DFT-LDA predicts that Nb substituting for Pb in altaite (lead monotelluride) (sublattice concentration 1/16) (remark: doubtful: it includes the strain energy of another functional's geometry) has a substitution energy of 2.55 eV.

HSE gives Pb substituting for Ag in Mg13Ag2 (space group P-1, no. 2) (sublattice concentration 1/6) a substitution energy of 0.42 eV.

PET-OMat-S (machine-learned potential) predicts that Ir substituting for Ru in TaRuP (space group Pnma, no. 62) (sublattice concentration 1/8) has a substitution energy of 0.15 eV.

HSE predicts that Sc substituting for Zn in hexagonal zinc telluride (space group P63mc, no. 186) (sublattice concentration 1/18) (remark: doubtful: it includes the strain energy of another functional's geometry) has a substitution energy of 0.02 eV.